Within r2SCAN, a (001) slab of Ga2Pd3Mg3 (Cmcm, orthorhombic) (13.1 Å film) is found to have a mean distance to the closest neighbouring atom of 2.571 Å, a vertical distance between the film's topmost and bottommost nuclei of 11.32 Å and a minimum atomic pair distance r_min of 2.492 Å.
Within PET-OMAD-S (machine-learned potential), Tl2Pd3SeS (R3m, rhombohedral) is found to have a B0 of 63 GPa.
24R-silicon carbide (R3m, rhombohedral) was studied in HSE06, where its theoretical largest spacing between adjacent energy levels near the Fermi level equals 2.606 eV and its theoretical energy of the lowest unoccupied state relative to the highest occupied state equals 2.606 eV. In the lab, it shows a band gap of 2.73 eV (24R, indirect, exciton energy gap (exciton binding energy not added), low temperature, optical absorption and luminescence).
Within LAK, neutral Au_{i} in BiAu5Mg (P4/mmm, tetragonal) (28-atom cell) is found to have an electronic density of states near the Fermi level (within about 0.4 eV) of 0.319 states/eV per atom.
Within optB86b-vdW, the (11-20) surface of BaPt (P63/mmc) (12.5 Å film) is found to have an electron work function of 2.74 eV.
AlCuPtPd (Fmmm, orthorhombic) was studied in PET-OMAD-S (machine-learned potential), where its shear sound speed (polycrystalline) equals 2.399 km/s and its elastic-constant Debye temperature TD equals 336.5 K.
The (100) surface of Cd4ZnTe5 (I-4) (15.2 Å film) was studied in HSE06, where its theoretical smallest valence-to-conduction band gap at the same k-point equals 1.676 eV. Experiment gives Cd0.8Zn0.2Te (alloy, F-43m) an optical gap of 1.57 eV (300 K, transmission cut-on energy, optical transmission).
Neutral Mo_{W} in MoWTaTi (F-43m, cubic) (32-atom cell) was studied in r2SCAN-L, where its electronic density of states near the Fermi level (within about 0.4 eV) equals 1.226 states/eV per atom.
Within r2SCAN+SOC, the (10-10) surface of Zr2Si (P-62m) (6.3 Å film) is found to have an electron work function of 3.71 eV.
Within HSE06, Al4GaInSbAs5 (Cm, monoclinic) is found to have a ρ of 4.408 g/cm^3, a mean distance to the closest neighbouring atom of 2.489 Å, a unit-cell parameter a of 21.41 Å, a lattice parameter b of 4.121 Å, a length of lattice vector c of 7.143 Å and a conventional unit-cell parameter β of 109.4 deg.
The (001) surface of ThPo2Br2 (C2/m) (6.7 Å film) was studied in PBEsol, where its mean distance to the closest neighbouring atom equals 2.911 Å, its vertical distance between the film's topmost and bottommost nuclei equals 5.042 Å and its minimum atomic pair distance r_min equals 2.899 Å.
Pd_{Al} (next to 8 Al and 4 Ti) in r-Al2Ti (1 in 16) was studied in r2SCAN+rVV10, where its energy of substitution equals -0.73 eV.
Within HSE06, a slab model of the (001) surface of Al8RhIr2 (about 11 Å thick (on the ordered crystal's own axes), with Pt for the outermost Al) is found to have an electronic density of states near the Fermi level (within about 0.2 eV) of 0.350 states/eV per atom.
Cs4SeSO6 (P3m1, trigonal) was studied in r2SCAN, where its energy relative to the composition-weighted average of Cs2SO3 and Cs2SeO3 in their P-3m1 forms equals 0.996 meV/atom.
A (110) slab of Zn4PtY5 (P4/mmm, tetragonal) (5.0 Å film) was studied in r2SCAN, where its electron work function equals 3.32 eV.
Within LDA, 4H-elemental silver is found to have an electronic density of states near the Fermi level (within about 0.2 eV) of 0.280 states/eV per atom and an average electron speed at the Fermi level of 13.46 10⁵ m/s.